First-principles data

## Ca₉Sn₃O (No. 164)
r2SCAN meta-GGA results
calculated E_g^dir: 0.23 eV

## Li₅Nb₂O₈ (No. 1)
HSE06 hybrid DFT results
calculated E_g^dir: 2.48 eV

## phosphorus oxynitride (No. 62)
r2SCAN meta-GGA results
calculated E_g^dir: 2.74 eV

## Na₄AlNH₄ (No. 156)
r2SCAN+rVV10 results
calculated E_g^dir: 3.95 eV

## Sc₂TiSnO₆ (No. 147)
r2SCAN+rVV10 results
calculated E_g^dir: 1.88 eV

## CaMg2As2 (P-3m1)
HSE06 hybrid DFT results
calculated E_g^dir: 2.39 eV
ρ: 3.39 g/cm³
lab value: density 3.4 g/cm³ (Al2CaSi2 type, X-ray density)

## Be2PCl (I-42d)
HSE06 hybrid DFT results
calculated E_g^dir: 3.59 eV

## Li₅BiO (No. 4)
r2SCAN meta-GGA results
calculated E_g^dir: 1.24 eV